- InMn$_2$AlSn$_2$ (P4mm, #99), spin polarisation off: DFT-PBE density of electronic states g(E) within roughly 0.4 eV on either side of the Fermi level 1.201 states/eV per atom, energy relative to the FM-initialized state 381.4 meV per Mn atom
- CuSi$_4$ (Ccce, #68), in the AuSi$_4$ lattice: DFT-PBEsol density of electronic states g(E) within roughly 0.4 eV on either side of the Fermi level 0.356 states/eV per atom
- HfNbTi$_2$O$_8$ (Pmmm, #47), biaxially strained by -1% in the (100) plane: DFT-PBE (remark: doubtful) density of electronic states g(E) within roughly 0.4 eV on either side of the Fermi level 0.340 states/eV per atom, near-E$_F$ spin polarization 21.01 %
- NbTi$_3$O$_8$ (Pmm2, #25), biaxially strained by +1.5% in the (100) plane: DFT-PBEsol density of electronic states g(E) within roughly 0.4 eV on either side of the Fermi level 0.486 states/eV per atom, total energy per atom referenced to zero strain 4.743 meV atom⁻¹, avg. in-plane stress (+ = tension) 2.918 GPa
- InVC2 (P3m1), P3m1 order with 10% unlike pairs: DFT-r2SCAN (remark: doubtful: a label or description may not fit the structure that was computed) density of electronic states g(E) within roughly 0.4 eV on either side of the Fermi level 0.514 states/eV per atom
- Ru$_5$Si$_3$ (Pbam, #55): DFT-PBEsol (remark: doubtful: the average over energy may be far from the value at the Fermi level itself, and can even change the other way) density of electronic states g(E) within roughly 0.4 eV on either side of the Fermi level 0.722 states/eV per atom
- Nb2W2SSe7 (Pm), +2% biaxial strain in the (001) plane: DFT-PBE density of electronic states g(E) within roughly 0.4 eV on either side of the Fermi level 0.443 states/eV per atom
- Ti6CN5 (P-3m1): DFT-PBEsol density of electronic states g(E) within roughly 0.4 eV on either side of the Fermi level 0.385 states/eV per atom